| formula | symmetry | system | functional | remark | E$_{surf}$ [J/m2] |
|---|---|---|---|---|---|
| (010) orthorhombic RuIrGe$_2$ surface | Pmn2$_1$ | 5.9 Å film | DFT-PBEsol | - | 2.5 |
| tetragonal GeO$_2$ (germanium(IV) oxide) | I4$_1$/amd | (001) face, 9.1 Å film | RPBE | doubtful: it includes the strain energy of another functional's geometry | 1.4 |